DFT results

Q: What does r2SCAN ΔSCF on r2SCAN+rVV10 geometries give for a Hf atom (bonded to O and 11 C) of gaseous methoxo(methyl)bis(methylcyclopentadienyl)hafnium (Hf(MeCp)2Me(OMe)) (free molecule) (remark: its lab check passed, but lacked some of these elements; its calibration, in a metal, may not carry over; less sure for a transition metal in a compound)?
A: The EB(Hf 4f7/2) (E_vac = 0, calibrated to one experimental line) is 20.83 eV.

Q: What does LAK on r2SCAN geometries give for a Ga atom (bonded to 4 O; 3.85 Å from the defect) at an O vacancy (charge +2; the missing O was bonded to 1 Ga and 2 Zn; nearest metals Zn at 2.3 Å, Zn at 2.6 Å, Zn at 2.7 Å, Zn at 2.7 Å and Ga at 3.1 Å) in amorphous GaZnO_x (Ga/Zn = 1/5) (remark: such values missed their lab check; a learned potential made the glass; includes a lasting rearrangement of the glass)?
A: The quadrupole interaction constant C_Q of the ⁷¹Ga nucleus is 11.0 MHz.

Q: What does LDA give for antipolar orthorhombic Pbca Hf0.75Zr0.25O2 with 1.56% uncompensated O vacancies on the O sites (σ = 0, single SQS configuration, Hf24Zr8O63) (remark: not checked against measurements)?
A: The energy above the polar orthorhombic phase (Pca2_1) is -18.0 meV per formula unit.

Q: What does r2SCAN on r2SCAN+rVV10 geometries give for a C atom (bonded to 3 H and Pt; 6.3 Å above the adsorbate-free surface's top heavy atom) of intact adsorbed Pt(MeCp)Me3 on (111)-oriented CoSi2 with a bare surface ending in the atomic planes Si, Co, Si (surface coverage 0.91 nm⁻²)?
A: The ground-state Bader charge of C is -0.04 e.